Calculated properties

Q: What does r²SCAN ΔSCF on r²SCAN+rVV10 geometries give for a surface Rh atom (bonded to 9 Rh, and to Cl and Ta of the adsorbate; 0.2 Å above the adsorbate-free surface's top heavy atom; one of 2 alike) beside intact adsorbed TaCl5 on bare Rh(111) slab (surface concentration Γ = 1.01 nm⁻²) (remark: its lab check passed, but had no case like this)?
A: The Rh 3d5/2 core-level binding energy relative to E_F (calibrated against one experimental peak) is 307.03 eV, the XPS chemical shift of Rh 3d5/2 from the substrate component is -0.19 eV, the Rh 3d5/2 CLS in the initial-state approximation, relative to the substrate peak is -0.31 eV and the Rh 3d5/2 core-level shift from the substrate line (final-state part only) is 0.12 eV.